DFT results

We ran DFT-PBEsol on Ga2RhPa [Cmcm] and found that its smallest principal value of the phonon-limited resistivity tensor at room temperature is 34.09 uOhm cm, its ρ_max/ρ_min over crystal directions is 2.49, its ρph(77 K) from Ziman's resistivity formula is 9.46 uOhm cm, its temperature coefficient of the phonon-limited resistivity at room temperature is 0.35 % per K, its Drude relaxation time at room temperature is 28.4 fs and its plasma frequency (PBEsol) is 1.84 eV.
When AlIr2Ge2 [P-3m1] is calculated with DFT-PBEsol, the smallest principal value of the phonon-limited resistivity tensor at room temperature is 13.54 uOhm cm, the ρ_max/ρ_min over crystal directions is 1.80, the ρph(77 K) from Ziman's resistivity formula is 2.76 uOhm cm, the temperature coefficient of the phonon-limited resistivity at room temperature is 0.36 % per K, the Drude relaxation time at room temperature is 15.2 fs and the plasma frequency (PBEsol) is 4.50 eV.
We ran DFT-PBEsol on AcLa4 [R-3m] and found that its smallest principal value of the phonon-limited resistivity tensor at room temperature is 87.41 uOhm cm, its ρ_max/ρ_min over crystal directions is 1.07, its ρph(77 K) from Ziman's resistivity formula is 21.69 uOhm cm, its temperature coefficient of the phonon-limited resistivity at room temperature is 0.337 % per K, its Drude relaxation time at room temperature is 2.0 fs and its plasma frequency (PBEsol) is 5.17 eV.
When Be2IrRuLa [I-4m2] is calculated with DFT-PBEsol, the smallest principal value of the phonon-limited resistivity tensor at room temperature is 53.71 uOhm cm, the ρ_max/ρ_min over crystal directions is 1.32, the ρph(77 K) from Ziman's resistivity formula is 10.27 uOhm cm, the temperature coefficient of the phonon-limited resistivity at room temperature is 0.367 % per K, the Drude relaxation time at room temperature is 11.0 fs and the plasma frequency (PBEsol) is 2.76 eV.